compound; theory; remark; result
amorphous tantalum silicon hafnium oxide (Si/(Ta+Si+Hf) = 0.35, Hf/(Ta+Si+Hf) = 0.09); r²SCAN; a learned potential made the glass; static dielectric constant ε0 11.0
a-IGZO (Zn:Ga:In = 55:38:7); r²SCAN with HSE06's shift; a learned potential made the glass; n at 633 nm 1.973
a-Te-Sb-In (20 at.% Sb and 6 at.% In, balance Te); r²SCAN with HSE06's shift; "a learned potential made the glass; this method failed a lab check: Tauc gap, between like materials"; calculated Tauc gap 0.618 eV
a-Te-Sb-Ge-Se (27 at.% Sb, 16 at.% Ge and 14 at.% Se, balance Te); r²SCAN+rVV10; a learned potential made the glass; "mass per unit volume 5.599 g cm⁻³; Young's modulus E 21.1 GPa; mean coordination 2.74; bond length (mean) 2.777 Å; formation energy E_f -0.0275 eV atom⁻¹"
a-SiCaON (28.1 at.% Si, 13.2 at.% Ca, 36.9 at.% O and 21.7 at.% N); r²SCAN with HSE06's shift; a learned potential made the glass; "calculated Tauc gap 5.27 eV; n at 633 nm 1.756"
a-SbSe₆S₃; r²SCAN+rVV10; a learned potential made the glass; "mass per unit volume 3.811 g cm⁻³; Young's modulus E 10.8 GPa; bond length (mean) 2.355 Å; formation energy E_f 0.0466 eV atom⁻¹"
a-Se-Sb-Ga (23 at.% Sb and 17 at.% Ga, balance Se); r²SCAN; a learned potential made the glass; static dielectric constant ε0 18.6
a-Se-As-Si (17 at.% As and 11.5 at.% Si, balance Se); a learned potential; -; "density (d) 3.818 g cm⁻³; number density 31.74 atoms/nm³; mean coordination number ⟨r⟩ 2.402"
a-Sb-Te-Ge-Se (27 at.% Te, 15 at.% Ge and 13 at.% Se, balance Sb); r²SCAN+rVV10; a learned potential made the glass; "mass per unit volume 5.705 g cm⁻³; Young's modulus E 26.6 GPa; mean coordination 2.87; bond length (mean) 2.778 Å; formation energy E_f 0.0205 eV atom⁻¹"
a-HfLaON (26.4 at.% Hf, 12.4 at.% La, 40.3 at.% O and 20.8 at.% N); r²SCAN; a learned potential made the glass; static dielectric constant ε0 23.2
amorphous tin zinc gallium indium oxide (Zn/(Sn+Zn+Ga+In) = 0.26, Ga/(Sn+Zn+Ga+In) = 0.11, In/(Sn+Zn+Ga+In) = 0.07); r²SCAN+rVV10; a learned potential made the glass; "mass per unit volume 6.283 g cm⁻³; Young's modulus E 119 GPa; ⟨CN_cation⟩ 5.36; bond length (mean) 2.043 Å; formation energy E_f -1.74 eV atom⁻¹"
glassy SiO2-La2O3 (molar ratio 94.7:5.3); HSE06; a learned potential made the glass; calculated E_gap (incl. tail states) 5.94 eV
a-S-Ge (18 at.% Ge, balance S); r²SCAN+D3; a learned potential made the glass; energy of formation -0.116 eV atom⁻¹
amorphous As36Ge34Se30; r²SCAN with HSE06's shift; "a learned potential made the glass; this method failed a lab check: Tauc gap, between like materials"; calculated Tauc gap 0.935 eV
a-Ga₃InTe₆; r²SCAN with HSE06's shift; a learned potential made the glass; n at 1550 nm 3.543
amorphous Hf70Ta12Zr10La8 oxide; r²SCAN; a learned potential made the glass; static dielectric constant ε0 22.1
amorphous Zn56Ga44 oxide; r²SCAN; a learned potential made the glass; static dielectric constant ε0 12.4
amorphous Si68Li16P16 oxide; r²SCAN with HSE06's shift; a learned potential made the glass; "calculated Tauc gap 7.50 eV; n at 633 nm 1.461"
amorphous Zn36In35Si29 oxide; r²SCAN; a learned potential made the glass; static dielectric constant ε0 11.4
a-Si:H (49 at.% H, ρ = 1.801 g/cm³); r²SCAN; a learned potential made the glass; static dielectric constant ε0 8.49
a-Ge-Se-Si-Sb (30 at.% Se, 28 at.% Si and 5 at.% Sb, balance Ge); r²SCAN with HSE06's shift; a learned potential made the glass; n at 1550 nm 3.921
a-Te-Ge-As (25 at.% Ge and 16 at.% As, balance Te); HSE06; a learned potential made the glass; calculated band gap (tail states excluded) 1.35 eV
a-Te-Sb-Ge-Se (30 at.% Sb, 16 at.% Ge and 15 at.% Se, balance Te); r²SCAN with HSE06's shift; "a learned potential made the glass; this method failed a lab check: Tauc gap, between like materials"; calculated Tauc gap 0.619 eV
a-Te-Ge-Se (31 at.% Ge and 12.4 at.% Se, balance Te); a learned potential; -; "density (d) 5.082 g cm⁻³; number density 29.28 atoms/nm³; mean coordination number ⟨r⟩ 2.704"